First-principles data

r2SCAN with half a core hole run on amorphous In-Ga-Zn oxide (In:Ga:Zn = 1:3:6), O atom (of a hydroxyl; neighbours Zn at 2.02 Å (which has 4 O), Zn at 2.08 Å (4 O), In at 2.46 Å (5 O); H at 0.989 Å; 0.99 Å from the defect) at interstitial H (charge +1; as a hydroxyl; nearest metals Zn at 2.2 Å, Zn at 2.4 Å, Ga at 2.4 Å, In at 2.7 Å and Zn at 2.8 Å) (remark: such values missed their lab check; a learned potential made the glass) finished: shift of the onset of the O K-edge absorption (relative to the same atom without the defect) = 1.44 eV, shift of the centroid of the O K-edge absorption (relative to the same atom without the defect) = 1.22 eV
r2SCAN with half a core hole run on a-InGaZnO (In:Ga:Zn = 1:1:4), hydroxyl's O at interstitial H (charge +1) (remark: such values missed their lab check; a learned potential made the glass; most sites include a lasting rearrangement of the glass) finished: shift of the onset of the O K-edge absorption (relative to the same atom without the defect, mean over the 4 sites where it's bonded to 1 Ga and 2 Zn) = 1.92 eV, shift of the onset of the O K-edge absorption (relative to the same atom without the defect, mean over the 6 sites where it's bonded to 1 In and 2 Zn) = 1.97 eV, shift of the onset of the O K-edge absorption (relative to the same atom without the defect, mean over the 5 sites where it's bonded to 3 Zn) = 2.02 eV, shift of the centroid of the O K-edge absorption (relative to the same atom without the defect, mean over 23 sites) = 1.34 eV, shift of the centroid of the O K-edge absorption (relative to the same atom without the defect, lowest of 23 sites) = 0.92 eV, shift of the centroid of the O K-edge absorption (relative to the same atom without the defect, highest of 23 sites) = 1.86 eV
LAK with a full core hole on r2SCAN geometries run on a-Ga-Zn-O (cation ratio Ga:Zn = 1:5), O atom (neighbours Zn at 1.91 Å (which has 4 O), Zn at 1.99 Å (4 O), Zn at 2.02 Å (5 O), Zn at 2.03 Å (4 O); 3.3 Å from the defect) at an O vacancy (charge 0; the missing O was bonded to 2 Ga and 1 Zn; nearest metals Ga at 1.3 Å, Ga at 1.5 Å, Zn at 2.6 Å, Zn at 3.1 Å and Zn at 3.1 Å) (remark: such values missed their lab check; a learned potential made the glass) finished: shift of the onset of the O K-edge absorption (relative to the same atom without the defect) = -0.12 eV, shift of the centroid of the O K-edge absorption (relative to the same atom without the defect) = 0.29 eV
r2SCAN with half a core hole run on a-InGaZnO (In:Ga:Zn = 3:2:1), O atom (neighbours Ga at 1.87 Å (which has 4 O), Zn at 1.95 Å (4 O), In at 2.07 Å (4 O); 3.2 Å from the defect) at an O vacancy (charge +2; the missing O was bonded to 1 In and 2 Ga; nearest metals In at 1.9 Å, Ga at 2.2 Å, Ga at 2.7 Å, Ga at 3.4 Å and Ga at 3.5 Å) (remark: such values missed their lab check; a learned potential made the glass; includes a lasting rearrangement of the glass) finished: shift of the onset of the O K-edge absorption (relative to the same atom without the defect) = 0.70 eV, shift of the centroid of the O K-edge absorption (relative to the same atom without the defect) = -0.25 eV
LAK with a full core hole on r2SCAN geometries run on a-In-Zn-O (cation ratio In:Zn = 1:2), O atom (neighbours Zn at 1.93 Å (which has 4 O), In at 2.05 Å (5 O), In at 2.13 Å (6 O); 3.23 Å from the defect) at an O vacancy (charge +2; the missing O was bonded to 3 Zn; nearest metals Zn at 2.1 Å, Zn at 2.2 Å, Zn at 2.8 Å, Zn at 2.8 Å and Zn at 3.2 Å) (remark: such values missed their lab check; a learned potential made the glass) finished: shift of the onset of the O K-edge absorption (relative to the same atom without the defect) = -0.34 eV, shift of the centroid of the O K-edge absorption (relative to the same atom without the defect) = 0.02 eV
r2SCAN with a full core hole run on amorphous InGaZnO4 of low density (5.53 g/cm³), O atom (of a hydroxyl; neighbours Ga at 1.95 Å (which has 4 O), Zn at 1.98 Å (4 O); H at 1.002 Å; 1.0 Å from the defect) at interstitial H (charge +1; as a hydroxyl; nearest metals Ga at 2.3 Å, Zn at 2.3 Å, Zn at 2.7 Å, Ga at 2.8 Å and In at 3.0 Å) (remark: such values missed their lab check; a learned potential made the glass) finished: shift of the onset of the O K-edge absorption (relative to the same atom without the defect) = 1.02 eV, shift of the centroid of the O K-edge absorption (relative to the same atom without the defect) = 0.81 eV
LAK with a full core hole on r2SCAN geometries run on amorphous Ga-Zn oxide (Ga:Zn = 1:2), O atom (neighbours Ga at 1.87 Å (which has 4 O), Ga at 1.91 Å (4 O), Ga at 2.01 Å (5 O), Zn at 2.37 Å (4 O); 2.94 Å from the defect) at an O vacancy (charge 0; the missing O was bonded to 1 Ga and 2 Zn; nearest metals Ga at 1.5 Å, Zn at 1.5 Å, Zn at 1.9 Å, Ga at 3.0 Å and Zn at 3.3 Å) (remark: such values missed their lab check; a learned potential made the glass) finished: shift of the onset of the O K-edge absorption (relative to the same atom without the defect) = -0.35 eV, shift of the centroid of the O K-edge absorption (relative to the same atom without the defect) = -0.01 eV
r2SCAN with half a core hole run on a-In-Ga-O (cation ratio In:Ga = 2:1), O atom (of a hydroxyl; neighbours In at 2.23 Å (which has 6 O), In at 2.26 Å (5 O); H at 0.971 Å; 0.97 Å from the defect) at interstitial H (charge +1; as a hydroxyl; nearest metals In at 2.6 Å, In at 2.6 Å, In at 2.8 Å, Ga at 2.8 Å and Ga at 3.0 Å) (remark: such values missed their lab check; a learned potential made the glass) finished: shift of the onset of the O K-edge absorption (relative to the same atom without the defect) = 2.07 eV, shift of the centroid of the O K-edge absorption (relative to the same atom without the defect) = 1.09 eV